Simulation summary

1. Ga(CH2)(CH3)2 + H2 abstraction channel of the gas-phase H + Ga(CH3)3 reaction: ωB97X-D3(BJ) entropy change from separated reactants to the transition state on the doublet potential energy surface at 298 K and 1 bar -85.7 J/(mol K), change in zero-point energy on going from the free reactants to the doublet transition state -5.2 kJ mol⁻¹
2. two-atom system of uncharged Ru and Ag in free space, lowest electronic state identified: scalar-relativistic r2SCAN splitting between the two lowest-energy electron configurations found (R = 0.4 Å) 0.47 eV, splitting between the two lowest-energy electron configurations found (R = 0.45 Å) 0.52 eV, splitting between the two lowest-energy electron configurations found (R = 0.5 Å) 0.31 eV, splitting between the two lowest-energy electron configurations found (R = 0.6 Å) 0.43 eV, splitting between the two lowest-energy electron configurations found (R = 0.7 Å) 0.17 eV, splitting between the two lowest-energy electron configurations found (R = 0.8 Å) 0.53 eV
3. hydrogenated amorphous carbon (a-C:H) with 36% H (modelled as C96H54), one H2O molecule, at one cell's lowest site, centred 2.59 Å from the nearest atom of the undisturbed glass, closest contact H to H 2.25 Å, at rest: r2SCAN+rVV10 (remark: the glass is a bond-switching model; for the intact gas, which may also react with the glass) net charge of the molecule from Bader analysis -0.03 e, maximum bond length in the molecule 0.975 Å, greatest distance moved by any atom of the glass 0.03 Å, distortion energy of the glass matrix 0.01 eV
4. polar orthorhombic (Pca21) Hf0.5Zr0.5O2 with Sb on 12.5% of the cation sites and compensating vacancies on 3.12% of the O sites, stress-free, one quasi-random Hf14Zr14Sb4O62 cell: r2SCAN+rVV10 (remark: not checked against measurements; uncertain, as one strain is very soft) Hill-averaged bulk modulus 171 GPa, polycrystalline shear modulus in the Hill approximation 84 GPa
5. adsorbate-free Cu(111), C atom (bonded to H and 2 C; one of 2 alike) of intact adsorbed thiophene, 1.14 nm⁻² coverage: PBEsol ΔSCF on r2SCAN+rVV10 geometries (remark: not checked against measurements) core-level C 1s binding-energy shift (relative to C bonded to H and 2 C in gaseous thiophene, after adding the adsorbate-free surface's work function) -0.95 eV
6. five-coordinate site of α-AlF3(01-12), reaction Al* + 3 F* + SiI4(g) → Al vacancy + AlF2I(g) + SiFI3(g) at a top Al atom (originally bonded to 5 F), surface area of 1.92 nm² per cell: rev-vdW-DF2//r2SCAN+rVV10 (remark: r2SCAN+rVV10 missed its lab check on which materials etch) overall reaction energy per atom removed 4.60 eV
7. Mo at the Cu/β-Si3N4 coincidence phase boundary, (111) plane of Cu against (0001) plane of β-Si3N4, A = 0.50 nm² per solute, coincidence lattice of 9:1 surface meshes, azimuthal rotation 0°, Si3N4 strained by -0.3% and -0.3%: r²SCAN (remark: not checked against measurements; an idealized interface, with no sites tried inside the Si3N4; the conductor would break within itself first; the fracture surfaces are metastable; includes a transfer of charge that parted faces wouldn't have) ΔE_seg^s, bulk Cu substitutional site → Si3N4 fracture surface (negative if segregation is favored) -1.16 eV
8. AlFI2 adsorbed on the Al-terminated Al3Ta(110) surface: r2SCAN+rVV10//rev-vdW-DF2 (remark: the same calculation in rev-vdW-DF2 missed its lab check) adsorption energy E_ads (negative = bound) -2.84 eV, formation energy referenced to solid Al and gas-phase HF, HI and H2 -5.99 eV
9. IrH2F2 → IrH2F + F (gas phase): CCSD(T)//ωB97X-D3(BJ) (remark: not checked against measurements) bond dissociation energy at 0 K 4.11 eV
10. 3C-silicon carbide, zinc atom occupying a silicon lattice site, neutral defect with 2 unpaired electrons, concentration 1 × 10²⁰ cm⁻³: HSE06 (partly with r2SCAN force constants) + T-matrix and Boltzmann transport (remark: the same calculation in r2SCAN missed its lab check; leaves out scattering by the defect's spin or reorientation; may not be converged in the phonon mesh; rough, as its spin state depends on the k-points) lattice thermal conductivity at room temperature with a boundary scattering length of 20 nm 29.8 W/mK, lattice thermal conductivity at room temperature with a boundary scattering length of 100 nm 62.0 W/mK, lattice thermal conductivity at room temperature with a boundary scattering length of 1000 nm 94.7 W/mK
11. an isolated pair of neutral Na and Tc atoms, lowest electronic state found, spin-unrestricted: scalar-relativistic r2SCAN ⟨S²⟩(R = 0.5 Å) 2.35, ⟨S²⟩(R = 0.6 Å) 2.28, ⟨S²⟩(R = 0.7 Å) 2.22, ⟨S²⟩(R = 0.8 Å) 2.04, ⟨S²⟩(R = 0.9 Å) 2.07, ⟨S²⟩(R = 1 Å) 2.04
12. aqueous cleavage of the In-O bond of In(OH)2(H2O)-OSn(OH)3 (a cluster model of an oxide of In, Ga, Zn or Sn, such as IGZO or ITO) by H2O2 (keeping its O-O bond), explicit solvation by 3 further H2O, 1 mol dm⁻³ etchant, mechanism in which the metal first coordinates the new ligand: PBE0-D3(BJ)/SMD//B3LYP-D4 (remark: this method missed its lab check; the metal has fewer neighbors than in many solids, so may react far more easily than its film; the metal may hold too few waters; ωB97M-V's barriers on metals are below measured ones; forms with a further bridge, which can be much lower, were left out) Gibbs free energy barrier at 25 °C (largest rise from the reactants or any preceding minimum) 34.8 kJ mol⁻¹, decadic logarithm of the Eyring–Polanyi rate per bond in s⁻¹ at 25 °C with etchant at 1 mol dm⁻³ 6.7